{"formula": "Sc-Ni-Zn compound Sc₃Ni₄Zn₄", "sg": "Immm", "xc": "r²SCAN", "Drude plasma energy ħΩ_p [eV]": 3.68, "rms Fermi velocity ⟨v_F²⟩^(1/2) [×10⁵ m/s]": 3.97, "ρλ [×10⁻¹⁶ Ω m²]": 15.3, "minimum plasma frequency [eV]": 2.95, "maximum Drude plasma frequency [eV]": 4.75, "ρ × λ (best axis) [×10⁻¹⁶ Ω m²]": 9.25}
{"formula": "SrCuTiSe₃ (strontium copper titanium selenide)", "sg": "Cmcm", "xc": "r²SCAN", "μ_0M_s [T]": 0.089}
{"formula": "Na-Sr-Mg compound NaSr₃Mg₈", "sg": "R3m", "xc": "r²SCAN", "Vzz(Na) [×10²¹ V/m²]": 0.07, "EFG asymmetry parameter η at the Na site": 0.00, "absolute value of the nuclear quadrupole coupling constant of sodium [MHz]": 0.170, "highest NQR transition frequency for Na [MHz]": 0.085}
{"formula": "Li₂CaTa₂O₇ (lithium calcium tantalum oxide)", "sg": "Cmcm", "xc": "r²SCAN", "NN Ta–O separation [Å]": 1.86, "NN Li–O separation [Å]": 1.96, "NN Ca–O separation [Å]": 2.31}